Calculated properties

surface step SiH$_{4}$* + F* → SiH$_{3}$* + HF* on the Si-terminated NbSi$_{2}$(10$\bar{1}$2) surface carrying 16.3 preadsorbed F per nm², simulation cell of 1.53 nm² in the surface plane | optB88-vdW//rev-vdW-DF2 (remark: not checked against measurements; the surface itself rearranges; it may split as it lands; the layer rearranges into a higher form than its reference, and a lower one may exist; the layer has a lower arrangement that the search missed; may include a further rebuilding of the surface) | reaction energy for separately adsorbed reactants and products: 1.54 eV
ZrCp(NMe2)3 adsorbed on hydroxylated wurtzite ZnO(0001), with 5.6 bridging OH per nm², coverage 0.92 per nm², intact | r2SCAN+rVV10 (remark: partly dissociated, with a bond stretched by over 18%; the slab has an unscreened polarization field; a bond of the surface opens) | surface preparation energy (distortion to the adsorption geometry): 2.10 eV | deformation energy of the adsorbate: 2.78 eV | adsorbate-slab interaction energy, excluding deformation energies: -7.22 eV | non-local van der Waals contribution to the adsorption energy: -0.92 eV
α-cristobalite SiO$_{2}$(101) with single silanols (one OH per surface Si) at 4.9 per nm², reaction O-V(C5H5)* + H2O → O-V(OH)* + CpH (co-reactant's ligand exchange; following O-H* + VCp2 → O-V(C5H5)* + CpH; the grafted V is bonded to one O and one OH of the surface), 1.63 nm² slab cell | transition-state theory on RPBE//r2SCAN+rVV10 (remark: r2SCAN+rVV10 missed its lab check on barriers; a lower path may exist) | log10(k/s⁻¹) from the adsorbed state at 300 °C: 2.3 | log10(k/s⁻¹) from the adsorbed state at 400 °C: 3.8
amorphous mixed oxide of indium, gallium and zinc in the atomic proportions 1:2:1, O atom (bonded to 1 In and 2 Ga; 3.16 Å from the defect) at interstitial H (charge -1; as a hydroxyl; nearest metals Zn at 2.3 Å, Zn at 2.4 Å, Ga at 2.6 Å, Zn at 2.8 Å and Ga at 3.1 Å) | DFT-r2SCAN (remark: not checked against measurements; a learned potential made the glass; metals trap two of the electrons, and in HSE06 such forms are almost never as stable as charge +1; without the cell's charged background, about 0.2 eV higher per unit of positive charge; with the core hole its sign may differ) | ΔE$_{B}$(O 1s, initial state) with respect to the pristine-film O average: 0.08 eV | initial-state O 1s core-level binding energy shift relative to the same atom in the defect-free structure: 0.02 eV
product complex of the gas-phase protolysis Ru(Me-amd)2(CO)2 + HCOOH → Ru(Me-amd)(HCOO)(CO)2 + HMe-amd, singlet; HMe-amd: N,N'-dimethylacetamidine, Me-amd: N,N'-dimethylacetamidinate | r2SCAN-D4//ωB97X-D3(BJ) (remark: not checked against measurements) | ΔH_298 with respect to the isolated reactants: -110.3 kJ/mol
gas-phase dissociation AlCl2(iPr-amd)⁻ → AlCl(iPr-amd) + Cl⁻, iPr-amd: N,N'-diisopropylacetamidinato | ωB97M-V//ωB97X-D3(BJ) (remark: not checked against measurements; the ion is at best metastable; a dipole-bound anion wouldn't show in this basis) | E$_{diss}$ at 0 K: 1.86 eV
polar orthorhombic (Pca21) Hf0.5Zr0.5O2 with La on 6.25% of the cation sites, Ce on 3.12% of the cation sites and compensating vacancies on 1.56% of the O sites, stress-free, one quasi-random Zr15Hf14La2CeO63 cell, uniform polarization reversal with the polar and spacer layers swapping roles | DFT-r2SCAN (remark: the same calculation in r2SCAN+rVV10 missed its lab check; real films switch at far lower fields) | intrinsic coercive field for forward switching, from the steepest slope of the energy path: 9.6 MV/cm | intrinsic switching field from the maximum slope of the energy path, backward: 8.0 MV/cm
amorphous mixed oxide of indium, gallium and zinc in the atomic proportions 2:1:1, O atom (bonded to 1 In, 1 Ga and 1 Zn; 3.73 Å from the defect) at an O vacancy (charge +2; the missing O was bonded to 1 In, 2 Ga and 1 Zn; nearest metals Ga at 2.1 Å, Ga at 2.3 Å, In at 2.7 Å, Ga at 3.0 Å and Zn at 3.0 Å) | LAK on r2SCAN geometries (remark: such values missed their lab check; a learned potential made the glass; includes a lasting rearrangement of the glass) | electric quadrupole coupling constant C_Q of the O-17 nucleus: 4.51 MHz
Si$_{3}$H$_{8}$* → SiH$_{3}$SiH$_{2}$* + SiH$_{3}$* on silicon-terminated C54-TiSi$_{2}$(111) with 3.7 preadsorbed N(CH$_{3}$)$_{2}$/nm², simulation cell of 1.36 nm² in the surface plane | optB88-vdW//rev-vdW-DF2 (remark: not checked against measurements; an adsorbed state may be short-lived; it may split as it lands) | reaction energy for separately adsorbed reactants and products: 0.12 eV
boron nitride [No. 186], wurtzite-type, sheared along [1$\bar{1}$00] on (0001) with the remaining stresses relaxed to zero | DFT-r2SCAN (remark: past the first instability in r2SCAN) | strain normal to the shear plane at 28% shear strain: 1.9 % | strain normal to the shear plane at 31.5% shear strain: 2.4 % | strain normal to the shear plane at 32.4% shear strain: 2.6 %
Si0.5Ge0.5(100)-(2×1), with one H on each dimer atom, etch step (*Ge)2(*SiH)Ge• + HCl(g) → (*Ge)2(*SiH)GeCl + H(g) (the dangling bond taking Cl from HCl), 1.22 nm² cell | r2SCAN+rVV10 (remark: one random arrangement of the alloy) | Ge-Cl distance at the transition state (a bond that the reaction forms): 2.27 Å | scissile Cl–H bond length in the transition structure: 1.88 Å | TS imag. freq. (lower limit): 483 cm^-1
H$_{2}$O$_{2}$ adsorbed on Ir(111) precovered with hexafluoroacetylacetonate at 1.9 per nm², 1.61 nm² cell, hfac: hexafluoroacetylacetonate | rev-vdW-DF2 (remark: this method missed its lab check on clean surfaces; an adsorbed state may be short-lived; the clean surface's cell may differ in width) | change in adsorption energy relative to the clean surface (positive = weaker binding): -0.22 eV
a-InGaZnO$_{4}$ at a low density of 5.24 g/cm³, 14 O atoms (those within 4 Å of the defect) at an O vacancy with one H 2.5 Å away (charge -1; as H on metal; the missing O was bonded to 1 In and 2 Zn; the metals nearest to the vacant site are Zn at 1.2 Å, In at 1.9 Å, Zn at 2.8 Å, Ga at 3.1 Å and Ga at 3.4 Å) | DFT-r2SCAN (remark: not checked against measurements; a learned potential made the glass; metals trap two of the electrons, and in HSE06 such forms are almost never as stable as charge +1; without the cell's charged background, about 0.2 eV higher per unit of positive charge) | site-averaged initial-state O 1s CLBE shift relative to the same sites without the defect: -0.03 eV
amorphous In-Ga oxide (In:Ga = 1:1), H atom (neighbours Ga at 1.54 Å (which has 3 O), In at 2.02 Å (6 O); nearest O at 2.27 and 2.38 Å) at an O vacancy with one H 3.2 Å away (charge -1; as H on metal; the missing O was bonded to 1 In and 2 Ga; the metals nearest to the vacant site are In at 1.7 Å, Ga at 1.7 Å, Ga at 2.2 Å, Ga at 2.6 Å and Ga at 3.5 Å) | HSE06 on r2SCAN geometries (remark: such values missed their lab check, which had only other elements; a learned potential made the glass; metals trap two of the electrons, and in HSE06 such forms are almost never as stable as charge +1; includes a lasting rearrangement of the glass) | ²H quadrupolar coupling constant (C_Q): 0.094 MHz | quadrupolar asymmetry parameter η$_{Q}$: 0.21
vacant N site near the interface of Si$_{3}$N$_{4}$ on both polar faces of GaN, 2.2 Å inside the a-Si$_{3}$N$_{4}$ layer, measured from interface 2 with the N-face (000$\bar{1}$) of GaN, site bonded to 3 Si atoms | DFT-HSE06 (remark: one site in one model; a metastable level; a nearby site is lower; a lower state of another sort isn't counted; its rebonding leaves an atom further out short of a bond; not converged with the cell's size; this method missed its lab check; includes rebonding) | ε$_{vert}$(+3→+2) − E$_{VBM}$(GaN): 3.57 eV | E$_{relax}$ after vertical transition (+3 → +2): 1.86 eV | ε$_{vert}$(+2→+3) − E$_{VBM}$(GaN): 0.07 eV | E$_{relax}$ after vertical transition (+2 → +3): 1.64 eV | total mass-weighted displacement, +3/+2: 3.6 amu^½ Å
Fe at the Mo/SiO$_{2}$ coincidence phase boundary, (110) plane of Mo against the O-terminated (0001) plane of α-quartz SiO$_{2}$, one impurity atom per 1.19 nm², near-coincidence match of 17:6 surface cells, in-plane rotation 4.7°, misfit accommodated by straining SiO$_{2}$ -0.9% and -4.3% | DFT-r2SCAN (remark: not checked against measurements; an idealized interface, with no sites tried inside the SiO2; the partner has distorted) | E$_{seg}$ at the most favorable segregation site, relative to a substitutional site in bulk Mo (negative if bound): -0.64 eV
the aqueous cleavage of the Si-N bond of Si(CH3)(NH2)2-NHSiH3 (a cluster model of SiCN) by two HF, 3 further explicit waters, etchant at 1 mol/L, its parts already together, associative path | ωB97M-V/SMD//B3LYP-D4 (remark: this method missed its lab check; in ωB97M-V/SMD it lies below a neighboring minimum, so is no barrier from that side) | Gibbs energy of activation Δ‡G for TS1 measured from the isolated reactants (formation of the Si-F bond, 25 °C): -5.1 kJ/mol | TS2 free energy vs. free reactants (2 H transfers, 25 °C): -41.2 kJ/mol
hydroxylated monoclinic HfO$_{2}$($\bar{1}$11) surface bearing 2.3 terminal OH and 2.3 bridging OH per nm², reaction OH* + EtOH → OEt* + H2O (surface group's replacement), periodic cell with a 1.31 nm² cross section | HSE06-D3(BJ)//r2SCAN+rVV10 (remark: not checked against measurements) | reactant E$_{ad}$ (negative for exothermic adsorption): -1.44 eV | ΔE$_{rxn}$ (separated reactants → separated products): -0.04 eV | ΔE$_{rxn}$ (separated reactants → separated products, best site found): -0.21 eV | ΔE (separated reactants → adsorbed products, before desorption): -1.08 eV | volatile by-product desorption energy: 1.04 eV
the gas-phase oxidative addition Ru(CO)3 + GeH4 → RuH(GeH3)(CO)3 | transition-state theory with Eckart tunneling on r2SCAN-D4//ωB97X-D3(BJ) (remark: the same calculation in ωB97M-V missed its lab check on rates; in ωB97M-V at 300 °C it's limited by collisions, so only an upper bound; overstated, as the saddle lies below the reactants; may be far slower at low pressure) | log10 k at 100 °C (high-pressure limit, k in cm³ molecule⁻¹ s⁻¹): -9.5 | log10 k at 200 °C (high-pressure limit, k in cm³ molecule⁻¹ s⁻¹): -9.5 | log10 k at 300 °C (high-pressure limit, k in cm³ molecule⁻¹ s⁻¹): -9.4 | log10 k at 400 °C (high-pressure limit, k in cm³ molecule⁻¹ s⁻¹): -9.4
beta-Si3N4 [P63/m], Hf on Si's site next to Mg on Si's site, net spin 1 μB at charge -1 and 0 μB at charge -2 | DFT-HSE06 (remark: such energies were too low in their lab check) | vertical PL energy, conduction band electron captured by the defect at q = -1: 3.37 eV | vertical defect-to-conduction-band transition energy, initial charge -2: 4.98 eV | vertical emission energy for recombination of a valence band hole with the defect in charge state -2: 0.78 eV | vertical hole photoionization energy of the defect in charge state -1: 2.40 eV
an O vacancy near the interface of Al2O3 on Ga-terminated GaAs(001), 0.1 Å into the amorphous Al2O3 from interface 2, the lower cation-terminated (001) face of GaAs against Al2O3, at a site bonded to 1 Al + 2 Ga | TASK (remark: one site in one model; a metastable level in HSE06; a lower structure may be missing; the same calculation in HSE06 missed its lab check) | +2/+1 CTL relative to the GaAs VBM: 0.55 eV
Hf_Si near the o-Hf$_{0.5}$Zr$_{0.5}$O$_{2}$(100)/a-SiO$_{2}$ interface, 4-coordinated site (all O) in amorphous SiO$_{2}$, 2.1 Å away from interface 2 | HISS (remark: one site in one model; includes a wider rearrangement of the stack; involves a charge at which the stack's own anions bond to each other; not converged with the cell's size; its depth differs with its charge; the same calculation in HSE06 missed its lab check) | defect charge transition energy (+4/+2) above the valence band edge of orthorhombic Hf$_{0.5}$Zr$_{0.5}$O$_{2}$: 1.98 eV | defect charge transition energy (+2/0) above the valence band edge of orthorhombic Hf$_{0.5}$Zr$_{0.5}$O$_{2}$: 2.28 eV
alpha-aluminum(III) oxide, $\mathrm{Hf_{Al}}$–$\mathrm{O_{i}}$ complex, charge +2, spin 1/2, about C1 symmetry, nucleus: O with 3 Al at 1.86 to 2.01 Å and 1 Hf at 1.99 Å, 2.37 Å from the atom with the most spin | DFT-HSE06 | spin-up minus spin-down p occupation in the atom's PAW sphere: 0.025 electrons
WC [P-6m2], interstitial Fe | PBEsol on r2SCAN geometries (remark: not checked against measurements) | Fe defect formation energy (reference: elemental bulk Fe): 5.94 eV
oxygen vacancy in amorphous indium–antimony oxide (In:Sb atomic ratio 5:1), Fermi level at the conduction band edge, relative to ½O$_{2}$ | DFT-r2SCAN (remark: a learned potential made the glass; not checked against measurements) | standard deviation of the defect formation energy across sites (q = +2): 0.64 eV
atomic H adsorbed on Al-terminated θ-CuAl2(001) precovered with 21.9 H per nm², simulation cell of 1.46 nm² in the surface plane | RPBE//rev-vdW-DF2 (remark: the same calculation in rev-vdW-DF2 missed its lab check on clean surfaces; the surface itself rearranges) | formation energy with H$_{2}$(g) as the reference state: 0.47 eV | change in adsorption energy relative to the clean surface (positive = weaker binding): 0.51 eV
interstitially incorporated La in amorphous TaN, relaxed from the largest voids, site-averaged | RPBE on r2SCAN geometries (remark: not checked against measurements; a learned potential made the glass; an estimate, as the glass settled further at some sites) | E$_{sol}$ vs. bulk La: -0.02 eV
a free-standing (-111) film of 6 cation layers cut from monoclinic (P21/c) ZrO2, bare, doped with 2 Dy for Zr and 1 O vacancy per 44 Å² cell, dopants in the outermost cation layer | one-shot HSE06 on r2SCAN+rVV10 orbitals and geometries (remark: the same calculation in r2SCAN+rVV10 missed its lab check) | Dy segregation energy relative to the film center, negative when favorable: -0.969 eV per Dy
first intermediate in the aqueous cleavage of the Si-O bond of SiF3-OGa(OH)2(H2O) (a cluster model of a silicate of Ga) by water (helped by H3PO4), 3 further explicit waters, etchant at 1 mol/L, associative path; at this point: adduct | B3LYP-D4/C-PCM | Si–O distance to the leaving group: 1.620 Å
I adsorbed on clean Ru(0001), coverage 11.9 nm⁻², removal of one surface atom as RuI2(g), lateral cell area of 0.76 nm² | r2SCAN+rVV10 (remark: not checked against measurements; a rebuilt layer, which a real surface needn't reach; an upper bound) | removal energy of the most easily removed site found, with surface species providing any ligands: 2.75 eV
oxygen vacancy with incorporated hydrogen near the interface between amorphous SiO$_{2}$ and the amorphous InGaZnO$_{4}$ beneath it, a-SiO$_{2}$ side of interface 2, d = 5.6 Å | DFT-HSE06 (remark: one site in one model; not checked against measurements) | energy to release H to an interstitial site 4.1 Å into amorphous SiO$_{2}$, Fermi level at the CBM of amorphous InGaZnO$_{4}$: -0.07 eV
homogeneous gas-phase protolytic reaction between HfCl$_{4}$ and CH$_{3}$SH producing Hf(CH$_{3}$S)Cl$_{3}$ and HCl | transition-state theory with Eckart tunneling on PBE0-D3(BJ)//ωB97X-D3(BJ) (remark: the same calculation in ωB97M-V missed its lab check on rates) | log10 k at 100 °C (high-pressure limit, k in cm³ molecule⁻¹ s⁻¹): -20.6 | log10 k at 200 °C (high-pressure limit, k in cm³ molecule⁻¹ s⁻¹): -19.2 | log10 k at 300 °C (high-pressure limit, k in cm³ molecule⁻¹ s⁻¹): -18.2 | log10 k at 400 °C (high-pressure limit, k in cm³ molecule⁻¹ s⁻¹): -17.5